When a rearranged form of hydroxylated tetragonal SrTiO3(001), SrO-ended, with OH that bridge two Sr and lattice OH, after replacing 5.0 OH per nm² by Br (1.21 nm² cell) is calculated with r2SCAN+rVV10 (remark: a rebuilt layer, which a real surface needn't reach; from a provisional projection), the mean Br-Sr ICOHP (added Br bonded to 4 Sr) is -0.78 eV and the mean Br-Sr bond order ICOBI (added Br bonded to 4 Sr) is 0.11.